First-principles data

When ZnO (wurtzite, P63mc) is measured, the formation enthalpy is -83.2 kcal/mol. According to DFT-LDA, body-centered tetragonal zinc oxide has a formation energy per atom of -1.73 eV atom⁻¹.